Simulation summary

Formula, Functional, Remark, Result
"AlGaAs2 (100) [P-4m2] [zincblende (110)] contacted by PdTe (10-10) [P63/mmc], lattice match 3", r²SCAN+rVV10 with HSE06 band edges, this method failed a lab check: a barrier's change between two metals on one substrate, E_c − E_F at the interface 1.24 eV; E_F − E_v at the interface 0.508 eV
KTbS2 (10-14) [R-3m] contacted by ScPt3 (110) [Pm-3m], r²SCAN+rVV10 with HSE06 band edges, this method failed a lab check: a barrier's change between two metals on one substrate; 4f levels left out, E_c − E_F at the interface 1.14 eV; E_F − E_v at the interface 2.00 eV
Ru (0001)/lithiophosphate-type Li3PO4 (010) stack, r²SCAN+rVV10 with HSE06 band edges, -, E_c − E_F at the interface 4.00 eV
1L WSSe (S side down) in contact with Os (0001), r²SCAN+rVV10 with HSE06 band edges, "this method failed a lab check: a barrier's change between two contacts, against spectra", E_c − E_F at the interface 0.568 eV; E_F − E_v at the interface 1.36 eV
GeO2 (100) [P42/mnm] contacted by IrO2 (110) [P42/mnm], r²SCAN+rVV10 with HSE06 band edges, this method failed a lab check: a barrier's change between two metals on one substrate, E_c − E_F at the interface 1.06 eV; E_F − E_v at the interface 2.69 eV
GaN (0001)A [P63mc] contacted by Tb (0001) [P63/mmc], r²SCAN+rVV10 with HSE06 band edges, this method failed a lab check: a barrier's change between two metals on one substrate; 4f levels left out, E_c − E_F at the interface 1.26 eV; E_F − E_v at the interface 1.94 eV
OsSb2 (110) [Pnnm] contacted by Pd3S (110) [Cmcm], r²SCAN+rVV10 with HSE06 band edges, this method failed a lab check: a barrier's change between two metals on one substrate, E_c − E_F at the interface 0.0672 eV; E_F − E_v at the interface 0.818 eV
AlP (100) [F-43m] contacted by PdAs2 (100) [Pa-3], r²SCAN+rVV10 with HSE06 band edges, this method failed a lab check: a barrier's change between two metals on one substrate, E_c − E_F at the interface 1.24 eV; E_F − E_v at the interface 1.02 eV
InGaSb2 (001) [P-4m2] [zincblende (100)] contacted by ZrAl3 (001) [I4/mmm], r²SCAN+rVV10 with HSE06 band edges, this method failed a lab check: a barrier's change between two metals on one substrate, E_c − E_F at the interface 0.127 eV; E_F − E_v at the interface -0.0149 eV
BaAgP (10-10) [P63/mmc] contacted by Ta (100) [Im-3m], r²SCAN+rVV10 with HSE06 band edges, this method failed a lab check: a barrier's change between two metals on one substrate, E_c − E_F at the interface 0.685 eV; E_F − E_v at the interface 0.0503 eV
TiS2 (0001) [P-3m1] contacted by Pd7Se4 (010) [P21212], r²SCAN+rVV10 with HSE06 band edges, this method failed a lab check: a barrier's change between two metals on one substrate, E_c − E_F at the interface 0.282 eV; E_F − E_v at the interface 0.333 eV
AlInN2 (100) [Pmc21] [wurtzite (11-20)] contacted by Pb (100) [Fm-3m], r²SCAN+rVV10 with HSE06 band edges, this method failed a lab check: a barrier's change between two metals on one substrate, E_c − E_F at the interface 0.829 eV; E_F − E_v at the interface 1.69 eV
MoS2 (0001) [P63/mmc] contacted by Mg (0001) [P63/mmc], r²SCAN+rVV10 with HSE06 band edges, this method failed a lab check: a barrier's change between two metals on one substrate, E_c − E_F at the interface 0.485 eV; E_F − E_v at the interface 0.961 eV
6H SiC (10-10) contacted by Ba2Nb5O9 (001) [P4/mmm], r²SCAN+rVV10 with HSE06 band edges, this method failed a lab check: a barrier's change between two metals on one substrate, E_c − E_F at the interface 1.67 eV; E_F − E_v at the interface 1.25 eV
Fm-3m HoAs(100) on P-4m2 AlInP2(001) [zincblende (100)], r²SCAN+rVV10 with HSE06 band edges, this method failed a lab check: a barrier's change between two metals on one substrate; 4f levels left out, E_c − E_F at the interface 1.52 eV; E_F − E_v at the interface 0.664 eV
P63/mmc Cr2AlC(0001) on Pnma SnS(100), r²SCAN+rVV10 with HSE06 band edges, this method failed a lab check: a barrier's change between two metals on one substrate, E_c − E_F at the interface 0.899 eV; E_F − E_v at the interface 0.329 eV